Compound; Functional; Shortest interatomic distance across the interface [Å]; Interface dipole [eV]
SrTiO3(110) with a PrCd(110) overlayer; r2SCAN+rVV10; 2.42; -0.421